Calculated properties

crystal  space group  theory  result
Rb₂Ni₃Te₄  No. 69  r2SCAN+rVV10 shifted to the HSE06 gap  refractive index in the long-wavelength limit 2.88; electronic part of the relative permittivity (ε_el) 8.29; refractive index n (λ = 589 nm) 3.87; static electronic birefringence 0.065; birefringence Δn at 589 nm 0.422; direct optical absorption onset E_onset at 1 μm⁻¹ 1.78 eV
C₂₂H₁₈F₄I₂N₂S₂  No. 2  r2SCAN+rVV10 shifted to the HSE06 gap  refractive index in the long-wavelength limit 1.85; electronic part of the relative permittivity (ε_el) 3.44; refractive index n (λ = 589 nm) 1.92; static electronic birefringence 0.320; birefringence Δn at 589 nm 0.359; constringence 18